{"compound": "corundum (Al₂O₃)", "system": "Hf–Hf defect pair (Hf_{Al}–Hf_{Al}), charge 0, spin 1, about Ci symmetry, nucleus: O with 3 Al at 1.83 to 1.98 Å and 1 Hf at 2.08 Å, 2.08 Å from the atom with the most spin, mean of 2 alike", "method": "r2SCAN on HSE06 geometries", "remark": "the ground state is unsure; in a test radical the isotropic part was over 25% off the all-electron value", "a_iso(¹⁷O) [MHz]": -5.60, "A_dip(¹⁷O) (A∥ = A_iso + 2A_dip) [MHz]": -1.15}
{"compound": "product complex of the gas-phase protolysis Cu(iPr-amd) + CH3CH(CH3)OH → Cu(CH3CH(CH3)O) + HiPr-amd", "system": "singlet; HiPr-amd: N,N'-diisopropylacetamidine, iPr-amd: N,N'-diisopropylacetamidinate", "method": "ωB97X-D3(BJ)", "r_H–N (bond formed during the reaction) [angstrom]": 1.01, "H-N Mayer bond order (bond formed by the reaction)": 0.98}
{"compound": "single Zr atom adsorbed at the B step edge (triangular microfacet) of Pd(111)", "method": "DFT-PBEsol", "remark": "the adatom is metastable, as it's lower once it enters or rearranges the surface; the program warned about an electronic state", "E(step foot) − E(terrace) [eV]": -1.254}
{"compound": "a shorted capacitor of polar (Pca21) Hf0.5Zr0.5O2 (001) between Mo(110) electrodes", "system": "8 cation planes thick, ordered alloy, bcc Mo strained to fit the film, abrupt single-domain model, polarization counted from cubic fluorite, with Al in place of the metal of the electrode's first plane at its top interface, polarized away from the top interface", "method": "PBEsol with a finer k-mesh on r2SCAN+rVV10 geometries", "remark": "the same calculation in HSE06 missed its lab check; an electrode reconstructed", "electron injection barrier at the electrode from which the polarization points away [eV]": 1.07, "Schottky barrier for electrons Φ_Bn (P toward the contact) [eV]": 1.25, "hole SBH at the interface on the tail side of the polarization vector [eV]": 2.97, "E_F − E_V at the interface that the polarisation points towards [eV]": 2.78}
{"compound": "alpha-quartz GeO₂", "system": "Y–N defect pair (Y_{Ge}–N_{O}), charge 0, spin 1, about C1 symmetry, nucleus: N with 1 Ge at 1.87 Å and 1 Y at 2.56 Å, part of the defect and with the most spin", "method": "r2SCAN on HSE06 geometries", "¹⁴N nuclear quadrupole coupling constant [MHz]": -3.58, "local spin population from Voronoi analysis [electrons]": 1.848}
{"compound": "4H-SiC", "space_group": "P6₃mc", "system": "vacancy–Cl defect pair (V_{Si}–Cl_{C}), hexagonal C site plus cubic (k) Si site, M(q = 0) = 1 μ_B, M(q = -1) = 0 μ_B", "method": "DFT-r2SCAN", "remark": "such barriers missed their lab check, and real ones can be far lower", "classical electron-capture energy barrier from the crossing of the configuration-coordinate curves, initial charge 0 [eV]": 0.34, "Marcus barrier height for electron trapping at the defect with charge 0 [eV]": 0.44, "Marcus barrier for hole capture in charge state -1 [eV]": 1.29}
{"compound": "ZnEt2 adsorbed on bare amorphous HfO2", "system": "associative (non-dissociative) adsorption at 0.84 nm⁻²", "method": "r2SCAN+rVV10", "remark": "one small patch, and a learned potential made the glass; at best metastable, as a reacted form is lower in r2SCAN+rVV10", "shortest C_ads–Hf_surf bond distance [angstrom]": 2.33, "shortest H_ads–Hf_surf bond distance [angstrom]": 2.30, "shortest Zn_ads–O_surf bond distance [angstrom]": 2.06, "largest Zn-C bond length change, adsorbed minus free molecule [angstrom]": 0.289, "largest C-H bond length change, adsorbed minus free molecule [angstrom]": 0.014, "largest change in carbon-carbon bond length on adsorption [angstrom]": 0.011}
{"compound": "C-type Y₂O₃", "system": "N at the O position, total magnetization (μB): 1 for q = +4, 2 for q = +3, metastable minimum for q = +3", "method": "DFT-r2SCAN", "remark": "it has rearranged away from the named sites; one charge is never the lowest (negative U); a lower electronic state was found; the host also self-traps holes; such energies were too low in their lab check", "vertical emission energy for recombination of a valence band hole with the defect in charge state +3 [eV]": 1.09, "vertical optical ionization energy, hole to the valence band, initial charge state +4 [eV]": 3.10}
{"compound": "AlN", "system": "Zn at the Al position, charge +1, spin 1, about Cs symmetry, nucleus: Al with 4 N at 1.87 to 1.93 Å, 1.93 Å from the atom with the most spin", "method": "DFT-HSE06", "remark": "the isotropic part lacks core polarization", "a_iso(²⁷Al) [MHz]": -10.1, "²⁷Al anisotropic hyperfine constant b (A∥ = a + 2b) [MHz]": 0.73}
{"compound": "the reactant complex of the gas-phase protolysis BBr3 + H2O2 → BBr2OOH + HBr", "system": "singlet", "method": "ωB97X-D3(BJ)", "interatomic distance R(B-Br) for the bond cleaved during the reaction [angstrom]": 1.99, "Mayer bond order of the B–Br bond broken in the reaction": 1.15, "interatomic distance R(H-O) for the bond cleaved during the reaction [angstrom]": 0.99, "Mayer bond order of the H–O bond broken in the reaction": 0.91, "r_B–O (bond formed during the reaction) [angstrom]": 1.64, "B-O Mayer bond order (bond formed by the reaction)": 0.77}
{"compound": "TaC", "space_group": "Fm3̄m", "system": "Brᵢ diffusion, lowest-energy state has Br occupying a C site with that C displaced, partial pressures of HBr and H₂ both 1 bar, assuming dilute solution and no compound", "method": "r2SCAN + harmonic transition-state theory", "remark": "not checked against measurements; the small cell strains the interstitial, raising its energy; the small cell strains the saddle, raising its energy; a lower path may have been missed", "log10 P (permeability in atoms/m/s, T = 100 °C)": -194.3, "log10 P (permeability in atoms/m/s, T = 400 °C)": -100.3, "log10 P (permeability in atoms/m/s, T = 800 °C)": -56.6}
{"compound": "Al₇BN₈", "space_group": "Cm", "system": "Au at the Al position, ordered alloy, Wyckoff position 4b coordinated by 4 N atoms at 1.90 Å on average, using elemental reservoirs", "method": "rev-vdW-DF2 with HSE06 band edges", "remark": "not converged with the cell's size; not checked against measurements", "formation energy ΔE_f with the Fermi level at the center of the bandgap [eV]": 6.95, "equilibrium charge state for a mid-gap Fermi level [e]": -2}